| Compound | Symmetry | Functional | Remark | net magnetization [μB per atom] |
|---|---|---|---|---|
| AuBr | P42/ncm | HSEsol | - | 0.00 |
| CaCo2SiO6 | C2/m | r²SCAN+rVV10 | - | 0.00 |
| Na$_2$SeO$_3$ | P2$_1$/c | r²SCAN+rVV10 | - | 0.00 |
| Be$_2$SiSe$_4$ | I$\bar{4}$ | r2SCAN meta-GGA | - | 0.00 |
| stannite Ag$_2$ZnSnS$_4$ | - | r2SCAN meta-GGA | - | 0.00 |
| Y$_2$HfC$_2$ | P$\bar{3}$m1 | r²SCAN+D4 | the magnetic order is undecided | 0.08 |
| YCu2Si2 | I4/mmm | DFT (PBEsol) | - | 0.00 |
| Ca$_3$WO$_6$ | P2$_1$/c | r²SCAN+U | - | 0.00 |